DFT results

With LAK on r2SCAN geometries, we obtain for a Ga atom (bonded to 4 O; 2.81 Å from the defect) at an O vacancy with one H 4.1 Å away (charge -1; as H on metal; the missing O was bonded to 2 Ga and 1 Zn; the metals nearest to the vacant site are In at 2.0 Å, In at 2.1 Å, In at 2.4 Å, Ga at 2.8 Å and Ga at 3.5 Å) in a-InGaZnO₄ (remark: such values missed their lab check; a learned potential made the glass; it may ionize in a larger cell; metals trap two of the electrons, and in HSE06 such forms are almost never as stable as charge +1) a nuclear quadrupole coupling constant C_Q of ⁷¹Ga of 23.6 MHz. With r²SCAN, we obtain for an In atom (bonded to 5 O; 3.90 Å from the defect) at an O vacancy (charge +2; the missing O was bonded to 1 In and 3 Ga; nearest metals Ga at 1.8 Å, Ga at 2.3 Å, In at 2.8 Å, Ga at 3.2 Å and Ga at 3.5 Å) in amorphous In-Ga-O with In:Ga = 1:2 (remark: not checked against measurements; a learned potential made the glass; without the cell's charged background, about 0.2 eV higher per unit of positive charge; with the core hole its sign may differ) an initial-state In 1s core-level shift (CLS) from the mean In binding energy in the defect-free film of 0.25 eV and an initial-state ΔBE(In 1s) vs. the same atom without the defect of -0.14 eV. With r2SCAN+rVV10, we obtain for a free-standing (001) film of 6 cation layers cut from antipolar orthorhombic (Pbca) HfO2 (indexed on a 10.0 × 5.2 × 5.0 Å cell, bare, doped with 2 Al for Hf and 1 O vacancy per 52 Å² cell, dopants in the second cation layer) (remark: not checked against measurements; includes a move of the O vacancy to the surface) an energy of solution with corundum consumed and monoclinic HfO₂ released of 0.543 eV per Al and a dopant-induced shift in the vacuum-level step ΔE_vac (dopant side minus far side) of 1.08 eV. Calculations on H2 adsorbed on Al-terminated Al3Ti(110) precovered with 11.4 Cl per nm² (1.4 nm² cell) with rev-vdW-DF2 (remark: the surface itself rearranges; an adsorbed state may be short-lived; the layer has a lower arrangement that the search missed; may include a further rebuilding of the surface) yield a H–H bond length in the adsorbate of 0.75 angstrom. Calculations on Ba on Hf's site next to interstitial Cu in monoclinic HfO2 (P21/c) (charge -3, atom: O with 1 Cu at 1.98 Å, 2 Hf at 2.03 to 2.11 Å, 1 O at 2.55 Å and 1 Ba at 2.59 Å, 2.0 Å from the defect) with r2SCAN ΔSCF (remark: such values missed their lab check) yield a ΔE_B(O 1s) relative to the same site in the perfect lattice of -1.27 eV, an O 1s binding energy minus its site-averaged value in the defect-free lattice of -1.52 eV, an initial-state contribution to the O 1s core-level shift relative to the same site in the perfect crystal of -0.81 eV and a final-state relaxation contribution to the O 1s BE shift from the perfect-lattice value at the same site of -0.46 eV. With HSE06 on r2SCAN geometries, we obtain for an O atom (bonded to 3 Ga; to 4 Ga without the defect; 2.36 Å from the defect) at interstitial H (charge -1; as a hydroxyl; nearest metals Ga at 2.3 Å, Ga at 2.3 Å, Ga at 2.4 Å, Ga at 2.5 Å and Ga at 2.9 Å) in a-Ga₂O₃ (remark: such values missed their lab check; a learned potential made the glass; metals trap two of the electrons; includes a lasting rearrangement of the glass) a ¹⁷O quadrupolar coupling constant C_Q of 4.42 MHz. With PBEsol, we obtain for Ag substituting for Al at the (112)[1-10] symmetric tilt grain boundary in θ-CuAl2 (1.21 solute atoms per nm²) (remark: not checked against measurements; may include another fault beside the boundary; a lower structure may exist) a segregation energy relative to the equivalent site in bulk CuAl₂ (negative if bound), most stable site of -0.56 eV. With DD-PBE0 on HSE06 geometries, we obtain for a lithium dopant on an aluminum site (LiAl) in alpha-aluminum(III) oxide (charge -1, spin 1/2, about C1 symmetry, nucleus: Al with 6 O at 1.83 to 1.97 Å, 1.87 Å from the atom with the most spin) (remark: the isotropic part lacks core polarization) a ²⁷Al Fermi contact coupling A_iso of -24.6 MHz and a ²⁷Al dipolar hyperfine coupling b (A_∥ = a_iso + 2b) of 1.24 MHz. Calculations on an ordered monolayer of the thiol C18H38S (R-SH → RS* + ½ H2, R = octadecyl) on adsorbate-free Nb(110) surface (molecular coverage 5.21 nm⁻², 2 per periodic cell) with BEEF-vdW on rev-vdW-DF2 geometries (remark: this kind of calculation missed its lab check; such changes were mostly too negative) yield a work function change upon coating of -2.14 eV. Calculations on initially adsorbate-free 4H-SiC(112̄0) bearing 7.5 adsorbed HCl per nm² (surface area of 1.07 nm² per cell) with r2SCAN+rVV10 yield an average Bader charge on added Cl atoms coordinated to 1 Si of -0.78 e and a mean length of the Cl-Si bonds formed by added Cl with Si coordination number 1 of 2.070 angstrom. With RPBE + harmonic transition-state theory on rescaled r2SCAN geometries and vibrations, we obtain for Iᵢ diffusion in platinum (Pt) (Fm3̄m, No. 225) (along the migration path, I displaces a host Pt atom and occupies its site) (remark: not checked against measurements; run without spin, though r2SCAN would give the crystal moments; the small cell strains the interstitial, raising its energy; the small cell strains the saddle, raising its energy; one saddle of the network is mostly a move of host atoms, with an assumed prefactor; most of the impurity would be trapped at vacancies, so a measured diffusivity would be lower) a log10 diffusivity (m²/s, T = 100 °C) of -13.1, a log10 diffusivity (m²/s, T = 400 °C) of -10.0, a log10 diffusivity (m²/s, T = 800 °C) of -8.6, an Arrhenius activation energy E_a of diffusion at 400 °C of 0.50 eV and a base-10 logarithm of the Arrhenius prefactor for diffusion in m²/s at 400 °C of -6.2. Calculations on the reaction of F⁻(aq) with the low-k SiOCH model cluster SiF₃-CH₃ that breaks the Si–C bond (explicit solvation by 6 further H2O, 1 mol dm⁻³ etchant, by an associative mechanism) with r2SCAN-D4/SMD//B3LYP-D4 (remark: this method missed its lab check; the change with temperature is unreliable) yield a log10 k (Eyring, per bond, k in s⁻¹, 80 °C, 1 M etchant) of -3.8.